Computed values

Task: estimate the PET-MAD-S 1.6 (machine-learned potential) result for Y6C3Se2S (#12) (+1.5% biaxial strain in the (001) plane, other dimensions held).
Answer: energy relative to the unstrained structure 6.211 meV/atom and half-trace of the in-plane stress tensor (compression negative) 3.248 GPa

Task: estimate the r2SCAN+D3(BJ)-ATM result for TiAu4 (I4/m) (+2.4% biaxial strain in the (110) plane, other dimensions held).
Answer: energy relative to the unstrained structure 20.45 meV/atom and half-trace of the in-plane stress tensor (compression negative) 7.561 GPa

Task: estimate the PBEsol result for ordered Mg0.5Cd0.25Hg0.25Se (#6) (+1.5% biaxial strain in the (100) plane).
Answer: energy relative to the unstrained structure 2.218 meV/atom and half-trace of the in-plane stress tensor (compression negative) 0.830 GPa

Task: estimate the PET-OMAD-S (machine-learned potential) result for LiCaRuGa3 (#160) (-1.5% biaxial strain in the (0001) plane).
Answer: energy relative to the unstrained structure 3.353 meV/atom and half-trace of the in-plane stress tensor (compression negative) -2.118 GPa

Task: estimate the SevenNet-0 (machine-learned potential) result for ordered PbSe0.8Te0.2 (#166) (-1% biaxial strain in the (0001) plane).
Answer: energy relative to the unstrained structure 0.880 meV/atom and half-trace of the in-plane stress tensor (compression negative) -0.455 GPa

Q: What does PBEsol give for ordered Ba0.5Sr0.25Ca0.25S (#10) (+2.25% uniaxial strain along [100], other dimensions held)?
A: The energy relative to the unstrained structure is 3.684 meV/atom and the σ (uniaxial, tension positive) is 1.837 GPa.

Q: What does r2SCAN give for RbPBr6 (C2/m) (+3% biaxial strain in the (001) plane)?
A: The energy relative to the unstrained structure is 2.256 meV/atom and the half-trace of the in-plane stress tensor (compression negative) is 0.313 GPa.

Q: What does MACE-MPA-0 (machine-learned potential) give for Sc2GeTe (#194) (+2.4% uniaxial strain along [11-20])?
A: The energy relative to the unstrained structure is 3.728 meV/atom and the σ (uniaxial, tension positive) is 2.121 GPa.

Task: estimate the HSE06 result for CaScCu2Pb2 (P-3m1) (+1.5% biaxial strain in the (0001) plane) (remark: doubtful).
Answer: energy relative to the unstrained structure 4.584 meV/atom

Q: What does PBEsol give for InGa2Al3As4Sb2 (#8) (-3% uniaxial strain along [100])?
A: The energy relative to the unstrained structure is 6.271 meV/atom and the σ (uniaxial, tension positive) is -2.570 GPa.

Task: estimate the r2SCAN result for spinel Mg2GeO4 (+3% uniaxial strain along [001]).
Answer: energy relative to the unstrained structure 6.199 meV/atom and σ (uniaxial, tension positive) 6.577 GPa

Q: What does HSE06 give for Si2CGe (#25) (-2.25% uniaxial strain along [010]) (remark: doubtful)?
A: The energy relative to the unstrained structure is 5.628 meV/atom.

Task: estimate the PET-OMat-S (machine-learned potential) result for Ag2ZnSnTe4 (I-4) (+2.25% biaxial strain in the (001) plane).
Answer: energy relative to the unstrained structure 4.126 meV/atom and half-trace of the in-plane stress tensor (compression negative) 0.866 GPa

Q: What does PET-OMAD-S (machine-learned potential) give for BeZn2STe2 (#186) (+1.5% biaxial strain in the (11-20) plane)?
A: The energy relative to the unstrained structure is 3.858 meV/atom and the half-trace of the in-plane stress tensor (compression negative) is 1.741 GPa.

Q: What does HISS give for ZnSnBi2 (I-42d) (-0.75% uniaxial strain along [001])?
A: The energy relative to the unstrained structure is 0.267 meV/atom and the σ (uniaxial, tension positive) is -0.325 GPa.

Q: What does r2SCAN give for Ba4Hf3O10 (I4/mmm) (+0.75% shear strain between [100] and [001])?
A: The energy relative to the unstrained structure is 0.174 meV/atom and the shear stress is 0.480 GPa.